{"compound": "vapor-phase elimination of atomic Br from SiBrI3 to give SiI3", "method": "ωB97M-V//ωB97X-D3(BJ)", "remark": "not checked against measurements", "bond strength (BDE, 0 K) [eV]": 3.57}
{"compound": "vapor-phase elimination of atomic Br from InHBr to give InH", "method": "r2SCAN-D4//ωB97X-D3(BJ)", "remark": "not checked against measurements", "bond strength (BDE, 0 K) [eV]": 2.46}
{"compound": "gas-phase dissociation ZrCl(OMe)2 → ZrCl(OMe) + OCH3", "method": "ωB97M-V//ωB97X-D3(BJ)", "remark": "not checked against measurements; a ground state's spin is unsure", "bond strength (BDE, 0 K) [eV]": 5.21}
{"compound": "the gas-phase dissociation GaMeF2 → GaMeF + F", "method": "r2SCAN-D4//ωB97X-D3(BJ)", "remark": "not checked against measurements", "bond strength (BDE, 0 K) [eV]": 5.41}